At the r2SCAN meta-GGA level, zinc arsenate (space group #146) shows a crystal density of 4.33 g/cm^3, an energy above the convex hull of competing phases of 30 meV atom⁻¹ and a cohesive energy Ec of 4.03 eV per atom. In the lab, Zn3(AsO4)2 (phase not stated) shows a density of 4.913 g/cm³ (288 K).

According to r2SCAN meta-GGA, the (201) surface plane of Nb35ReN18 (niobium rhenium nitride) (space group #8) has a surface energy per unit area of 2.8 J m-2.

According to r2SCAN meta-GGA, CsLa3Ni8Ge8 (cesium lanthanum nickel germanide) (space group #123) has a magnetic moment per atom of 0.0 Bohr magnetons per atom.

According to r2SCAN+U, La3AcTi4O14 (lanthanum actinium titanium oxide) (space group #166) has a crystal density of 6.10 g/cm^3 and an energy above the convex hull of competing phases of 74 meV atom⁻¹.

According to r2SCAN meta-GGA, LuHfTaN4 (lutetium hafnium tantalum nitride) (space group #14) has a bulk modulus of 229 GPa.

At the EOM-CCSD level, FLi3O (space group #221) shows an average optical absorption energy of the F center from EOM-CCSD of 5.70 eV, a F-centre transition energy (lowest band component, EOM-CCSD) of 5.70 eV and an EOM-CCSD splitting of the F-centre absorption band of 0.00 eV.

According to r2SCAN+rVV10, Mg4In4SnTe12 (magnesium indium tin telluride) (space group #5) has a magnetic moment per atom of 0.0 Bohr magnetons per atom.

According to r2SCAN+U, the (01-15) surface plane of α-alumina has a surface energy per unit area of 2.3 J m-2. Experiment gives Al2O3 (R-3c) a mean surface energy of 1 J/m² (from equilibrium with liquid nickel, sessile drop).

According to DFT (PBEsol), ZrPt5Al intermetallic (space group #123) has a magnetic moment per atom of 0.0 Bohr magnetons per atom.

According to r2SCAN+rVV10, the (210) surface of TlBO2 (space group P41) (remark: perhaps lowered by a distortion) has a surface energy per unit area of 0.4 J m-2.

At the r2SCAN meta-GGA level, PaPt (space group Pm-3m) shows a crystal density of 16.50 g/cm^3, an energy above the convex hull of competing phases of 238 meV atom⁻¹, a cohesive energy Ec of 6.76 eV per atom and a D(EF) of 1.60 per eV per atom.

According to r2SCAN+D4, O4TeTi (space group #62) has a V/N of 14 Å³ per atom.